Task: estimate the HSE result for In2AlPAs2 (space group P3m1).
Answer: computed direct band gap 1.202 eV and hole eff. mass (directional harmonic avg.) 0.195 m₀